Calculated properties

Crystal	System	Functional	Remark	Result
the aqueous cleavage of the Si-N bond of Si(NH2)2F-NHSiH3 (a cluster model of silicon nitride) by acid hydrolysis with H3O⁺	2 further explicit waters, etchant at 1 mol/L, associative path	ωB97M-V/SMD//B3LYP-D4	this method missed its lab check; probably overstates the barrier, as another protonated group would leave first; another path, with a much lower barrier, may be taken instead; ωB97M-V's Si-N barriers are far below those from measured etch rates	Gibbs energy of activation at 25 °C taken as the largest increase from the reactants or any preceding minimum 45.2 kJ mol⁻¹; log10 of the Eyring rate constant per bond (s⁻¹) at 25 °C and 1 M etchant 4.9
aqueous Si–C bond cleavage in the low-k SiCOH model cluster SiF3–CH3 by H2O with the assistance of ethylenediamine	explicit solvation by 3 further H2O, 1 mol dm⁻³ etchant, by an associative mechanism	ωB97M-V/SMD//B3LYP-D4	this method missed its lab check	Gibbs energy of activation at 25 °C taken as the largest increase from the reactants or any preceding minimum 136.9 kJ mol⁻¹; log10 of the Eyring rate constant per bond (s⁻¹) at 25 °C and 1 M etchant -11.2; per-bond log_10(k_TST/L mol⁻¹ s⁻¹) at 25 °C in the dilute limit -6.9
aqueous cleavage of the B-N bond of B(OH)2-NHB(NH2)2 (a cluster model of boron nitride) by HF	3 added explicit waters, c(etchant) = 1 mol/L, associative path instead of the lowest path located	ωB97M-V/SMD//B3LYP-D4	this method missed its lab check	Gibbs energy of activation at 25 °C taken as the largest increase from the reactants or any preceding minimum 62.9 kJ mol⁻¹
aqueous cleavage of the Si-O bond of Si(OH)2-O in the ring Si(OH)2O(SiH2O)4 (a cluster model of SiO2) by water	associative reaction in pure water with 3 more waters included explicitly	LC-ωPBE-D3(BJ)/SMD//B3LYP-D4	this method missed its lab check	Gibbs energy of activation at 25 °C taken as the largest increase from the reactants or any preceding minimum 78.3 kJ mol⁻¹; log10 of the Eyring rate constant per bond (s⁻¹) in pure water at 25 °C -0.9
reaction in water in which the HO2⁻ anion oxidizes the Si–H bond of Si(OH)3-H	stepwise oxidation mechanism, 3 additional explicit waters, etchant concentration 1 mol/L	ωB97M-V/SMD//B3LYP-D4	this method missed its lab check; probably too high, as this functional overestimates saddles with a long O-O bond	Gibbs energy of activation at 25 °C taken as the largest increase from the reactants or any preceding minimum 65.2 kJ mol⁻¹; log10 of the Eyring rate constant per bond (s⁻¹) at 25 °C and 1 M etchant 1.4; per-bond log_10(k_TST/L mol⁻¹ s⁻¹) at 25 °C in the dilute limit 3.0
aqueous cleavage of the Si-C bond of Si(OH)3-CH=CH2 (a cluster model of a low-k film, as made or after a plasma) by water	pure water, 3 explicit water molecules added, direct adduct-free alternative to the lowest pathway identified	r²SCAN-D4/SMD//B3LYP-D4	this method missed its lab check	Gibbs energy of activation at 25 °C taken as the largest increase from the reactants or any preceding minimum 139.8 kJ mol⁻¹
aqueous oxidation of the Si-Si bond of Si(SiH3)(SnH3)(OH)-SiH3 (a cluster model of SiGeSn) by HO2⁻	stepwise oxidation mechanism, 3 additional explicit waters, etchant concentration 1 mol/L	r²SCAN-D4/SMD//B3LYP-D4	this method missed its lab check; a lower path may exist	Gibbs energy of activation at 25 °C taken as the largest increase from the reactants or any preceding minimum 43.4 kJ mol⁻¹; log10 of the Eyring rate constant per bond (s⁻¹) at 25 °C and 1 M etchant 5.2
breaking of the Si-C bond by H2O attack on Si(OH)3-CH3 (a molecular model of low-k organosilicate) in aqueous media	pure water, 3 explicit water molecules added, direct adduct-free alternative to the lowest pathway identified	DLPNO-CCSD(T)/CBS//B3LYP-D4 plus ωB97M-V/SMD solvation	this method missed its lab check	Gibbs energy of activation at 25 °C taken as the largest increase from the reactants or any preceding minimum 221.3 kJ mol⁻¹
the aqueous cleavage of the Si-O bond of Si(OH)2F-OSiH3 (a cluster model of SiO2) by OH⁻ with N(CH3)4⁺	3 further explicit waters, etchant at 1 mol/L, its parts already together, an alternative to the lowest path found, associative path	PBE0-D3(BJ)/SMD//B3LYP-D4	this method missed its lab check	Gibbs energy of activation at 25 °C taken as the largest increase from the reactants or any preceding minimum 62.8 kJ mol⁻¹
In–O bond cleavage in In(OH)F(H2O)-OIn(OH)2(H2O) (a cluster model of In2O3) by HCl in aqueous solution	3 more waters included explicitly, 1 mol dm⁻³ etchant with its components already associated, metal first takes up the new ligand	r²SCAN-D4/SMD//B3LYP-D4	this method missed its lab check; the metal has fewer neighbors than in many solids, so may react far more easily than its film; the metal may hold too few waters; ωB97M-V's barriers on metals are below measured ones; forms with a further bridge, which can be much lower, were left out	Gibbs energy of activation at 25 °C taken as the largest increase from the reactants or any preceding minimum 44.7 kJ mol⁻¹; base-10 logarithm of the per-bond Eyring rate in s⁻¹ at 25 °C and a pre-associated etchant concentration of 1 mol L⁻¹ 5.0
F⁻-mediated splitting of Si(OSiH3)F2-OSiH3 (SiO2 model cluster) at its Si–O bond under aqueous conditions	explicit solvation by 3 further H2O, 1 mol dm⁻³ etchant, by an associative mechanism	DLPNO-CCSD(T)/CBS//B3LYP-D4 plus ωB97M-V/SMD solvation	this method missed its lab check	Gibbs energy of activation at 25 °C taken as the largest increase from the reactants or any preceding minimum 74.4 kJ mol⁻¹; log10 of the Eyring rate constant per bond (s⁻¹) at 25 °C and 1 M etchant -0.2
aqueous cleavage of the Al-O bond of Al(OH)2(H2O)-OSi(OH)3 (a cluster model of a silicate of Al) by water	neat H₂O, hydrolytic route, 3 added explicit H₂O	DLPNO-CCSD(T)/CBS//B3LYP-D4 plus ωB97M-V/SMD solvation	this method missed its lab check; the metal has fewer neighbors than in many solids, so may react far more easily than its film; the metal may hold too few waters; ωB97M-V's barriers on metals are below measured ones; forms with a further bridge, which can be much lower, were left out	Gibbs energy of activation at 25 °C taken as the largest increase from the reactants or any preceding minimum 43.8 kJ mol⁻¹; log10 of the Eyring rate constant per bond (s⁻¹) in pure water at 25 °C 5.1